Simulation summary

According to r2SCAN+rVV10 shifted to the HSE06 gap, Fr2PdCl5 (P4/mmm, no. 123) has an onset of direct absorption at 10 per μm of 1.60 eV and an efficiency of an ideal solar cell 0.5 μm thick by direct absorption of 29.9 %. According to r2SCAN+rVV10 shifted to the HSE06 gap, Cs2NaGdAt6 (Fm-3m, no. 225) has an onset of direct absorption at 10 per μm of 4.50 eV, a direct absorption at 589 nm of 0.00 per μm and an efficiency of an ideal solar cell 0.5 μm thick by direct absorption of 1.1 %. According to r2SCAN+rVV10 shifted to the HSE06 gap, Zr2Br3Cl3 (Pm) has an onset of direct absorption at 10 per μm of 1.30 eV and an efficiency of an ideal solar cell 0.5 μm thick by direct absorption of 24.0 %. At the r2SCAN+rVV10 shifted to the HSE06 gap level, CsK2ZrCl8 (P2/m, no. 10) shows an onset of direct absorption at 10 per μm of 1.62 eV and an efficiency of an ideal solar cell 0.5 μm thick by direct absorption of 28.7 %. At the r2SCAN shifted to the HSE06 gap level, Y5Os2O12 (C2/m, no. 12) shows an onset of direct absorption at 10 per μm of 1.88 eV and an efficiency of an ideal solar cell 0.5 μm thick by direct absorption of 19.5 %. According to r2SCAN shifted to the HSE06 gap, Rb2UZrO6 (Fm-3m, no. 225) has an onset of direct absorption at 10 per μm of 4.39 eV, a direct absorption at 589 nm of 0.00 per μm and an efficiency of an ideal solar cell 0.5 μm thick by direct absorption of 0.1 %. At the r2SCAN shifted to the HSE06 gap level, Ba2LaSbO6 (Fm-3m, no. 225) shows an onset of direct absorption at 10 per μm of 6.68 eV, a direct absorption at 589 nm of 0.00 per μm and an efficiency of an ideal solar cell 0.5 μm thick by direct absorption of 0.0 %. According to r2SCAN shifted to the HSE06 gap, K2NaCrH6 (Fm-3m, no. 225) has an onset of direct absorption at 10 per μm of 6.04 eV, a direct absorption at 589 nm of 0.00 per μm and an efficiency of an ideal solar cell 0.5 μm thick by direct absorption of 0.0 %. According to r2SCAN+rVV10 shifted to the HSE06 gap, Rb2NaAlCl6 (Fm-3m) has an onset of direct absorption at 10 per μm of 7.48 eV, a direct absorption at 589 nm of 0.00 per μm and an efficiency of an ideal solar cell 0.5 μm thick by direct absorption of 0.0 %. According to r2SCAN shifted to the HSE06 gap, cubic lanthana (Ia-3, no. 206) has an onset of direct absorption at 10 per μm of 5.67 eV, a direct absorption at 589 nm of 0.00 per μm and an efficiency of an ideal solar cell 0.5 μm thick by direct absorption of 0.0 %. At the r2SCAN shifted to the HSE06 gap level, pyrope (Mg3Al2Si3O12) shows an onset of direct absorption at 10 per μm of 8.13 eV, a direct absorption at 589 nm of 0.00 per μm and an efficiency of an ideal solar cell 0.5 μm thick by direct absorption of 0.0 %. According to r2SCAN shifted to the HSE06 gap, Sc(BH4)3 (Fm-3c) has an onset of direct absorption at 10 per μm of 5.10 eV, a direct absorption at 589 nm of 0.00 per μm and an efficiency of an ideal solar cell 0.5 μm thick by direct absorption of 0.0 %. At the r2SCAN shifted to the HSE06 gap level, double perovskite Ba2ScNbO6 (Fm-3m, no. 225) shows an onset of direct absorption at 10 per μm of 4.81 eV, a direct absorption at 589 nm of 0.00 per μm and an efficiency of an ideal solar cell 0.5 μm thick by direct absorption of 0.0 %. According to r2SCAN shifted to the HSE06 gap, GdInF6 (Fm-3m, no. 225) has an onset of direct absorption at 10 per μm of 8.96 eV, a direct absorption at 589 nm of 0.00 per μm and an efficiency of an ideal solar cell 0.5 μm thick by direct absorption of 0.0 %. At the r2SCAN shifted to the HSE06 gap level, Ra2ScPuO6 (Fm-3m) shows an onset of direct absorption at 10 per μm of 4.00 eV, a direct absorption at 589 nm of 0.00 per μm and an efficiency of an ideal solar cell 0.5 μm thick by direct absorption of 2.9 %. According to r2SCAN+rVV10 shifted to the HSE06 gap, NaTl2IrCl6 (Fm-3m, no. 225) has an onset of direct absorption at 10 per μm of 5.16 eV, a direct absorption at 589 nm of 0.00 per μm and an efficiency of an ideal solar cell 0.5 μm thick by direct absorption of 1.0 %. According to r2SCAN+rVV10 shifted to the HSE06 gap, RbNa3Ca4Cl12 (Im-3, no. 204) has an onset of direct absorption at 10 per μm of 7.43 eV, a direct absorption at 589 nm of 0.00 per μm and an efficiency of an ideal solar cell 0.5 μm thick by direct absorption of 0.0 %. At the r2SCAN shifted to the HSE06 gap with spin–orbit coupling level, Fr2KScF6 (Fm-3m, no. 225) shows an onset of direct absorption at 10 per μm of 8.90 eV, a direct absorption at 589 nm of 0.00 per μm and an efficiency of an ideal solar cell 0.5 μm thick by direct absorption of 0.0 %. According to r2SCAN+rVV10 shifted to the HSE06 gap, MgTe (magnesium telluride) (Pm-3n, no. 223) has an onset of direct absorption at 10 per μm of 4.25 eV, a direct absorption at 589 nm of 0.00 per μm and an efficiency of an ideal solar cell 0.5 μm thick by direct absorption of 3.5 %. According to r2SCAN+U shifted to the HSE06 gap, Ra2NiWO6 (Fm-3m, no. 225) has an onset of direct absorption at 10 per μm of 4.77 eV, a direct absorption at 589 nm of 0.00 per μm and an efficiency of an ideal solar cell 0.5 μm thick by direct absorption of 0.0 %. According to r2SCAN shifted to the HSE06 gap, Cu6PaO8Cl (Fm-3m) has an onset of direct absorption at 10 per μm of 3.31 eV, a direct absorption at 589 nm of 0.00 per μm and an efficiency of an ideal solar cell 0.5 μm thick by direct absorption of 2.1 %. According to r2SCAN shifted to the HSE06 gap, NiPt(CN)6 (nickel hexacyanoplatinate) (Fm-3m, no. 225) has an onset of direct absorption at 10 per μm of 6.17 eV, a direct absorption at 589 nm of 0.00 per μm and an efficiency of an ideal solar cell 0.5 μm thick by direct absorption of 0.0 %. At the r2SCAN+U+rVV10 shifted to the HSE06 gap level, Cs2CaCoCl6 (Fm-3m, no. 225) shows an onset of direct absorption at 10 per μm of 5.38 eV, a direct absorption at 589 nm of 0.00 per μm and an efficiency of an ideal solar cell 0.5 μm thick by direct absorption of 0.0 %. At the r2SCAN shifted to the HSE06 gap level, Sr3CaO4 (Pm-3m, no. 221) shows an onset of direct absorption at 10 per μm of 5.38 eV, a direct absorption at 589 nm of 0.00 per μm and an efficiency of an ideal solar cell 0.5 μm thick by direct absorption of 0.0 %.